Calculated properties

With r²SCAN + SOC, we obtain for CaLaAgTe₃ (calcium lanthanum silver telluride) (P2₁/m) a VB spin splitting of 0.00 meV, a spin-splitting coefficient αVB of 0.00 eV Å, a spin-orbit-induced spin splitting in the conduction band of 0.00 meV and a conduction-band spin-splitting coefficient α of 0.00 eV Å.
Calculations on Cs2Rb3KH6 (C2/m) with r²SCAN + SOC yield a VB spin splitting of 0.00 meV, a spin-splitting coefficient αVB of 0.00 eV Å, a spin-orbit-induced spin splitting in the conduction band of 0.00 meV and a conduction-band spin-splitting coefficient α of 0.00 eV Å.
Calculations on LaY₃S₆ (lanthanum yttrium sulfide) (P2₁/m) with r²SCAN + SOC yield a VB spin splitting of 0.00 meV, a spin-splitting coefficient αVB of 0.00 eV Å, a spin-orbit-induced spin splitting in the conduction band of 0.00 meV and a conduction-band spin-splitting coefficient α of 0.00 eV Å.
Calculations on BaCo₄Sb₂O₁₂ (I4/m) with r²SCAN + SOC yield a VB spin splitting of 0.00 meV, a spin-splitting coefficient αVB of 0.00 eV Å, a spin-orbit-induced spin splitting in the conduction band of 0.00 meV and a conduction-band spin-splitting coefficient α of 0.00 eV Å.